DFT results

1. Cu2 Se2 Sr1 (I4/mmm): PBEsol0 calculated band gap 2.25 eV